Simulation summary

crystal	space group	case	functional	result
BaPtTe	P6_3/mmc	Pd_{Pt}, 1 out of 8	DFT-PBEsol	calculated E_gap (HOMO-LUMO) 0.000 eV
MgNbRuIr	F-43m	neutral V_{Ru}, 32 atoms per supercell	DFT-PBEsol	calculated E_gap (HOMO-LUMO) 0.000 eV
GaBP2	Pmc21	neutral Ga interstitial, 32-atom cell	DFT (LDA)	calculated E_gap (HOMO-LUMO) 0.000 eV
2H-indium(III) arsenide	-	Si_{In}, 1 out of 18	DFT-r2SCAN	calculated E_gap (HOMO-LUMO) 0.000 eV
Mg2SnGeN4	Pmn2_1	Cu_{Mg}, 1 out of 8	DD-RSH-CAM	calculated E_gap (HOMO-LUMO) 3.216 eV; net spin magnetization integrated over the cell 1 μB; maximum site-projected spin moment 0.880 μB
FrRb4H5	Immm	O_{H} (site 1 of 3), 1 out of 15	DD-RSH-CAM	calculated E_gap (HOMO-LUMO) 4.869 eV; net spin magnetization integrated over the cell 1 μB; maximum site-projected spin moment 0.776 μB
cubic barium silicide	-	Ge_{Si}, 1 out of 32	optB88-vdW	calculated E_gap (HOMO-LUMO) 0.067 eV
In2GaP2Sb	Cm	Mg_{In} (next to 3 P and 1 Sb), 1 out of 12	DFT (LDA)	calculated E_gap (HOMO-LUMO) 0.000 eV
In4Ga3AlP8	Pm	neutral V_{Ga} (site 2 of 3), 32 atoms per supercell	DFT-HSE06	calculated E_gap (HOMO-LUMO) 0.000 eV
CdHg2SeTe2	I-4m2	Al_{Cd}, 1 out of 5	DFT (LDA)	calculated E_gap (HOMO-LUMO) 0.000 eV
Zn8SSe7	P3m1	Cl_{Se} (site 3 of 7), 1 out of 21	DFT-HSE06	calculated E_gap (HOMO-LUMO) 0.000 eV
Cd4Zn4S5Te3	P3m1	Cl substituting for S (site 5 of 5), 1 in 15	DFT-r2SCAN	calculated E_gap (HOMO-LUMO) 0.000 eV